Simulation summary

Task: estimate the DFT-r2SCAN result for SrPtAl2 [Cmcm].
Answer: energy width ΔE of the hyperbolic window 0.00 eV and absorptive part ε2 of the interband dielectric function averaged from 800 to 2500 nm 28

Task: estimate the DFT-r2SCAN result for Sr2YZn6 [P6/mmm].
Answer: energy width ΔE of the hyperbolic window 0.00 eV and absorptive part ε2 of the interband dielectric function averaged from 800 to 2500 nm 27